Computed values

We ran rev-vdW-DF2 on the band of the antisymmetric C-H stretch of CH3 bonded to C (the lower in wavenumber of 2 such; one mode per cell) at the reacting site after the step O-MoCl4* + BEt3 → O-MoEtCl3* + BEt2Cl (earlier: MoCl5 binds at O-H and loses Cl as HCl) on α-cristobalite SiO2(101) surface with 4.9 single silanol groups per nm² (1.6 nm² cell) (remark: such values missed their lab check in r2SCAN+rVV10; the product may have lower forms) and found that its harm. freq. is 2966 1/cm.
When the band of the bend of OH bonded to two Hf (the higher in wavenumber of 2 such; 2 modes per cell) at the reacting site before the step O-H* + Si(nPr)Cl3 → O-Si(nPr)Cl2* + HCl on hydroxylated monoclinic HfO2(-111) with terminal and bridging OH densities of 2.3 and 2.3 nm⁻² respectively (1.3 nm² cell) is calculated with DFT-PBEsol (remark: such values missed their lab check in r2SCAN+rVV10), the intensity-weighted mean harmonic frequency is 1139 1/cm.
We ran DFT-PBEsol on the band of the scissor of NH2 bonded to Hf and Si (mixed with the scissor of NH2 bonded to Hf; scissor of NH2 bonded to Si; 2 modes per cell) at the reacting site after the step N-HfCl(NH2)2* + NH3 → N-Hf(NH2)3* + HCl (earlier: HfCl4 binds at N-H and loses Cl as HCl, then NH3 replaces the grafted group's Cl with NH2, releasing HCl (twice)) on β-Si3N4(0001) with 6.0 NH2 and 6.0 NH per nm² (1.5 nm² cell) (remark: such values missed their lab check in r2SCAN+rVV10; the product may have lower forms) and found that its intensity-weighted mean harmonic frequency is 1502 1/cm.
When a silicon–carbon defect pair (Si_Al–C_O) in α-Al2O3 (space group R-3c) (charge 0, C1 symmetry, local vibrational mode: the only one, mainly a stretch of Si-C) is calculated with PBEsol at r2SCAN's lattice (remark: its lab check passed, but had no case like this), the harm. freq. is 996 1/cm.